{"formula": "SnSi5C6", "sg": "P3m1, #156", "xc": "PBE", "cell length a [Å]": 3.176, "lattice parameter c [Å]": 15.68}
{"formula": "GaAl5N6 (gallium aluminum nitride)", "sg": "P3m1, #156", "case": "selenium replacing nitrogen (site 5 of 6), substituted fraction x = 1/24", "xc": "PBEsol", "cell length a [Å]": 3.141, "lattice parameter c [Å]": 15.44, "average distance from the dopant site to its 4 nearest neighbors [Å]": 2.295, "ΔV/V (per-atom volumes) [%]": 3.399}
{"formula": "FeNiB2 (iron nickel boride)", "sg": "Amm2, #38", "xc": "PBEsol", "cell length a [Å]": 2.990, "lattice parameter b [Å]": 2.855, "lattice parameter c [Å]": 7.272, "crystallographic density D_x [g/cm³]": 7.283, "average nearest-neighbor distance [Å]": 1.951, "shortest interatomic distance [Å]": 1.823}
{"formula": "ZnGa2O4 (zinc gallium oxide)", "sg": "I41/amd, #141", "xc": "PBEsol", "cell length a [Å]": 5.906, "lattice parameter c [Å]": 8.350}